DFT results

At the AM05 level, Pd3AgCu4In4 (space group P3m1) (remark: doubtful: it includes the strain energy of another functional's geometry) shows an energy of formation of -0.15 eV per atom.
According to r2SCAN, Ta2NbTe4 (space group Pm) has an energy of formation of -0.42 eV per atom.
According to WC, Zn3Ga2Sn3N8 (space group P-4) (remark: doubtful: it includes the strain energy of another functional's geometry) has an energy of formation of -0.15 eV per atom.
At the SevenNet-0 (machine-learned potential) level, tin(II) oxide (space group Pca21) (remark: doubtful: it includes the strain energy of another functional's geometry) shows an energy of formation of -1.30 eV per atom. In the lab, SnO (tetragonal, P4/nmm) shows a formation enthalpy of -286 kJ/mol.
At the PBEsol level, RhAg8 (space group I4/mmm) shows an energy of formation of 0.09 eV per atom.
At the MS1 level, ZnGa2Se2S2 (space group P-42m) shows an energy of formation of -0.67 eV per atom.
According to HSE06, Au6InSn3 (space group Cmc21) (remark: doubtful: it includes the strain energy of another functional's geometry) has an energy of formation of -0.06 eV per atom.
At the N12 level, Cd6Se5Te (space group P31m) (remark: doubtful: it includes the strain energy of another functional's geometry) shows an energy of formation of -0.50 eV per atom.
At the OFR2 level, Y4AgIn (space group P4/mmm) (remark: doubtful: it includes the strain energy of another functional's geometry) shows an energy of formation of -0.28 eV per atom.
According to vdW-DF-cx, InGaTe2 (space group I4/mcm) (remark: doubtful: it includes the strain energy of another functional's geometry) has an energy of formation of -0.28 eV per atom.
At the PBEsol level, Ti3Nb2C2N3 (space group I4/mmm) shows an energy of formation of -1.28 eV per atom.
According to r2SCAN+rVV10, K2S2O5 (space group P21/m) has an energy of formation of -1.76 eV per atom. As measured, it has a formation enthalpy of -1534 kJ/mol (298 K).